| crystal | system | theory | remark | ligand uptake energy (negative = exothermic) [eV] |
|---|---|---|---|---|
| surface-fluorinated monoclinic HfO2(-111) (F coverage: 18.3 atoms/nm²) | reaction Hf(OiPr)* + F* + iPrOH(g) → Hf(OiPr)2* + HF(g) at a top Hf atom (originally bonded to 6 F; already out on the surface, 6.3 Å from its lattice site), for a reconstructed variant of the surface, lateral cell area 1.31 nm² | r2SCAN+rVV10 | not checked against measurements; a state may be metastable; includes a rearrangement of the surface; the surface has many rebuilt forms, and lower ones may exist; the surface is metastable, as it has a lower form | -0.22 |
| fivefold-coordinated site on FeF3(01-12) | reaction Fe(acac)* + F* + Sn(acac)2(g) → Fe(acac)2* + SnF(acac)(g) at a top Fe atom (originally bonded to 5 F), 1.33 nm² surface cell | HSE06-D3(BJ)//r2SCAN+rVV10 | not checked against measurements; a state may be metastable; crowded by its periodic images | 0.27 |